At the DFT (PBEsol) level, rhombohedral Cu2 In2 Sb1 Sn1 (R3m) shows a compression modulus of 74 GPa.